compound, system, functional, remark, ΔM_spin of the FM slab upon adsorption [μB per molecule]
bare Co(0001) substrate, "ordered monolayer of the sulfonic acid C10H5F17O3S (R-SO3H → RSO3* + ½ H2, R = 1H,1H,2H,2H-perfluorodecyl), 2-molecule cell, 3.81 molecules/nm²", optB88-vdW on rev-vdW-DF2 geometries, not checked against measurements; uncertain by about 0.2 μB, -0.1
bare Ni(111), "ordered monolayer of the carboxylic acid C7HF5O2 (R-COOH → RCOO* + ½ H2, R = pentafluorophenyl), 3.21 molecules per nm², 2 per cell", r2SCAN+rVV10 on rev-vdW-DF2 geometries, not checked against measurements; uncertain by about 0.2 μB, 0.0